First-principles data

tetragonal ordered Ba<sub>0.5</sub>Sr<sub>0.5</sub>Hf<sub>0.25</sub>Zr<sub>0.75</sub>O<sub>3</sub> in P4mm, No. 99 by PBEsol (remark: doubtful: the cell and its end members may not have kept one structure) => mixing enthalpy with respect to P4/mmm BaSrHf<sub>2</sub>O<sub>6</sub> and P4/mmm BaSrZr<sub>2</sub>O<sub>6</sub> 0.079 meV per atom
BaSrHfZrO6 in Pmmm by SevenNet-0 (machine-learned potential) (remark: doubtful: the cell and its end members may not have kept one structure) => mixing enthalpy with respect to P4/mmm BaSrHf<sub>2</sub>O<sub>6</sub> and P4/mmm BaSrZr<sub>2</sub>O<sub>6</sub> -0.386 meV per atom
tetragonal ordered Ba<sub>0.5</sub>Sr<sub>0.5</sub>Hf<sub>0.75</sub>Zr<sub>0.25</sub>O<sub>3</sub> in P4mm, No. 99 by PBE (remark: doubtful: it includes the strain energy of another functional's geometry) => mixing enthalpy with respect to P4/mmm BaSrHf<sub>2</sub>O<sub>6</sub> and P4/mmm BaSrZr<sub>2</sub>O<sub>6</sub> -0.048 meV per atom